LaRuGe3 (I4mm) (r2SCAN structure) was studied in r²SCAN + spin-orbit coupling, where its ballistic conductance per area (across the (001) plane) equals 0.502 ×10¹⁵ S/m², its ballistic conductance per area (across the (100) plane) equals 0.340 ×10¹⁵ S/m², its ballistic conductance per area (across the (110) plane) equals 0.333 ×10¹⁵ S/m², its ballistic conductance per area (across the (101) plane) equals 0.381 ×10¹⁵ S/m² and its ballistic conductance per area (across the (111) plane) equals 0.357 ×10¹⁵ S/m².
Within ωB97X-D3(BJ), gaseous HfCp2Cl⁺ (singlet, cation of: chlorobis(cyclopentadienyl)hafnium) is found to have a Hirshfeld charge on the Hf atom of 0.71 e, a Hirshfeld charge on each cyclopentadienyl ligand of 0.23 e and a Hirshfeld charge on the Cl atom of -0.17 e.
An In atom (neighbours O at 2.01, 2.06, 2.08 and 2.09 Å; nearest metal Ga at 3.20 Å; 2.88 Å from the defect) at interstitial H (charge 0; as H on metal; nearest metals Zn at 1.7 Å, Ga at 2.0 Å, In at 2.9 Å, In at 3.0 Å and Ga at 3.2 Å) in amorphous In-Ga-Zn-O (In:Ga:Zn = 2:1:2) was studied in HSE06 on r²SCAN geometries (remark: a learned potential made the glass; the structure isn't a minimum in HSE06; this method's Ga and In couplings were 30 to 70% too small in two measured radicals; the isotropic part lacks core polarization; this form is never the stable one in HSE06), where its isotropic ¹¹⁵In hyperfine coupling equals -28.5 MHz, its principal ¹¹⁵In hyperfine value (smallest in size) equals -28.3 MHz, its principal ¹¹⁵In hyperfine value (middle in size) equals -28.3 MHz and its principal ¹¹⁵In hyperfine value (largest in size) equals -28.9 MHz.
P adsorbed on Cu(110) (P areal density 1.8 nm⁻², minimum-energy site) was studied in rev-vdW-DF2, where its largest displacement of a host atom equals 0.17 Å and its strain energy of the host lattice equals 0.15 eV.
Within r²SCAN on r²SCAN+rVV10 geometries, a surface Zn atom (bonded to 3 O, and to N of the adsorbate; 1.6 Å below the adsorbate-free surface's top heavy atom) beside intact adsorbed NH3 on bare a-InGaZnO4 (at a coverage of 0.86/nm²) (remark: one small patch, and a learned potential made the glass) is found to have a Bader charge of Zn (ground state) of 1.28 e and a Bader charge of Zn (with the core hole, counting its charge) of 1.88 e.
Within LDA on r²SCAN geometries, 1/3[11-20](0001) slip in niobium disilicide (P6222) (interplanar spacing 2.19 Å at the slip plane) (remark: not checked against measurements) is found to have a unstable stacking fault energy (relaxed only along the normal) of 2131 mJ/m².
The Cr_i defect in lead zirconate titanate 50/50 (R3m) was studied in DD-RSH-CAM (remark: this charge state isn't settled), where its distance from the Cr atom to its nearest neighbour, O (charge +6) equals 1.79 Å, its distance from the Cr atom to its nearest neighbour, O (charge +4) equals 1.82 Å, its distance from the Cr atom to its nearest neighbour, O (charge +3) equals 1.92 Å and its distance from the Cr atom to its nearest neighbour, O (charge +2) equals 1.98 Å.
SiCl4/Ti5Si3(0001) with mixed Si/Ti termination was studied in rev-vdW-DF2 (remark: this method missed its lab check; the program warned about an electronic state; some starts fell apart, so it may be short-lived), where its adsorption energy (negative if bound) equals -2.35 eV and its formation energy (against HCl(g), SiH4(g) and H2(g)) equals -5.50 eV.
Within BEEF-vdW on rev-vdW-DF2 geometries, an ordered monolayer of the thiol C8H18S (R-SH → RS* + H*, R = octyl, H* on a surface anion) on clean (0001) facet of α-phase Al2O3 (remark: not checked against measurements; a small difference, which magnifies errors) is found to have a reaction energy per added molecule (on going from 2.56 to 3.41 per nm², negative if favourable) of -1.6 eV and a reaction energy per added molecule (on going from 3.41 to 5.11 per nm², negative if favourable) of -1.4 eV.
the reaction Mo((CH3)3CN)2(N(CH3)2)(NH2)* → Mo((CH3)3CN)2(N(CH3)2)(NH)* + H* on Mo/N-terminated β-Mo2N(001) was studied in rev-vdW-DF2 (remark: the program warned about an electronic state), where its N-H distance in the transition state (breaking bond) equals 1.49 Å, its magnitude of the transition state's imaginary frequency (rigid slab) equals 1380 cm-1, its net Bader charge on the adsorbate in the transition state equals -1.57 e and its zero-point correction to the forward barrier equals -0.22 eV.
Within ωB97X-D3(BJ), a ligand-transfer intermediate in the gas-phase reaction Al(C2H5)3 + Al(CH3)3 → Al(C2H5)2(CH3) + Al(C2H5)(CH3)2 (singlet spin state, old bonds retained alongside the new) is found to have an entropy at 298 K and 1 bar relative to the separated reactants of -208.9 J/(mol K), a Al-Al distance (additional bond between the two reactants) of 2.54 Å, a Al-Al Mayer bond order (additional bond between the two reactants) of 0.22 and a total Hirshfeld charge on the first reactant's atoms of 0.01 e.
Si-Si bond cleavage in Si(SiH3)2(OH)-SiH3 (a cluster model of silicon) by HF2⁻ in aqueous solution (1 further explicit water, etchant at 1 mol/L, associative path) was studied in ωB97M-V/C-PCM//B3LYP-D4 (remark: this method missed its lab check; in ωB97M-V/SMD it lies below a neighboring minimum, so is no barrier from that side; with so few waters the separated reactants lie too high, so the etchant seems too reactive), where its Gibbs energy of the third transition state relative to the separated reactants (H transfer, 25 °C) equals 54.7 kJ/mol.